Ne + Kr system (two neutral atoms in free space), lowest electronic state found, spin-unrestricted by scalar-relativistic r2SCAN -> N<sub>α</sub> − N<sub>β</sub> at R = 2.8 Å 0.00, N<sub>α</sub> − N<sub>β</sub> at R = 3 Å 0.00
yttrium and niobium co-doped HfO<sub>2</sub>, monoclinic P21/c polymorph, 12.5% and 12.5% of cation sites respectively, stress-free, one quasi-random Hf24Y4Nb4O64 cell by DFT (r2SCAN) (remark: not checked against measurements) -> min(a<sub>pc</sub>, b<sub>pc</sub>, c<sub>pc</sub>) 5.134 Å, intermediate edge length of the pseudocubic cell 5.204 Å, pseudocubic long-axis length 5.316 Å